Calculated properties

gas-phase ligand exchange via proton transfer TaBr₅ + CH₃CH(CH₃)OH → Ta(CH₃CH(CH₃)O)Br₄ + HBr
functional: ωB97M-V//ωB97X-D3(BJ)
remark: this method missed its lab check on transition metals' reaction enthalpies
enthalpy of reaction at 298 K: -54.4 kJ/mol
ΔrG(100 °C, 1 bar): -48.8 kJ/mol
ΔrG(200 °C, 1 bar): -46.6 kJ/mol
ΔrG(300 °C, 1 bar): -44.4 kJ/mol
ΔrG(400 °C, 1 bar): -42.1 kJ/mol

gas-phase reaction of Pt(CH₃)₂(cod) with N₂H₄ to give Pt(CH₃)₂(NH₂)₂(cod), cod: 1,5-cyclooctadiene
functional: r2SCAN-D4//ωB97X-D3(BJ)
remark: the same calculation in ωB97M-V missed its lab check on transition metals' reaction enthalpies; the path may end in a higher isomer of the product
enthalpy of reaction at 298 K: 16.5 kJ/mol

gas-phase abstraction Co(EtCp)2 + CH3 → Co(cyclo[C(CH2CH2)CHCHCHCH])(EtCp) + CH4
functional: ωB97M-V//ωB97X-D3(BJ)
remark: this method missed its lab check on transition metals' reaction enthalpies; a species has a lower, rearranged form
enthalpy of reaction at 298 K: -17.0 kJ/mol
ΔrG(100 °C, 1 bar): -18.5 kJ/mol
ΔrG(200 °C, 1 bar): -18.8 kJ/mol
ΔrG(300 °C, 1 bar): -19.1 kJ/mol
ΔrG(400 °C, 1 bar): -19.5 kJ/mol

gas-phase reaction HfFI₃ + HF → HfF₂I₂ + HI
functional: PBE0-D3(BJ)//ωB97X-D3(BJ)
remark: the same calculation in ωB97M-V missed its lab check on transition metals' reaction enthalpies
enthalpy of reaction at 298 K: -30.9 kJ/mol

gas-phase reaction HfHCl₃ + H₂ → HfH₂Cl₂ + HCl
functional: ωB97M-V//ωB97X-D3(BJ)
remark: this method missed its lab check on transition metals' reaction enthalpies
enthalpy of reaction at 298 K: 195.7 kJ/mol
ΔrG(100 °C, 1 bar): 184.6 kJ/mol
ΔrG(200 °C, 1 bar): 181.5 kJ/mol
ΔrG(300 °C, 1 bar): 178.5 kJ/mol
ΔrG(400 °C, 1 bar): 175.5 kJ/mol

SiH₂(OCH₃)₂(g) + SiH₄(g) → 2 SiH₃OCH₃(g)
functional: PW6B95-D3(BJ)//ωB97X-D3(BJ)
remark: not checked against measurements
enthalpy of reaction at 298 K: 29.4 kJ/mol

the gas-phase oxidative addition CuCp + CH3CH2I → Cu(C2H5)CpI
functional: r2SCAN-D4//ωB97X-D3(BJ)
remark: the same calculation in ωB97M-V missed its lab check on transition metals' reaction enthalpies; a species has a lower, rearranged form
enthalpy of reaction at 298 K: -169.2 kJ/mol

metathesis reaction WH₃F₃ + BH₃ → WH₄F₂ + BH₂F in the gas phase
functional: r2SCAN-D4//ωB97X-D3(BJ)
remark: not checked against measurements
enthalpy of reaction at 298 K: -21.0 kJ/mol